Simulation summary

At the r2SCAN+rVV10 level, Ti2GeN [P63/mmc] shows an average volume per atom of 12.7 A^3/atom.